triclinic ScInAu2Se3S (P1) by PET-MAD-S 1.6 (machine-learned potential) → frequency of the lowest Γ-point optical mode (negative values denote imaginary frequencies) 41.74 cm⁻¹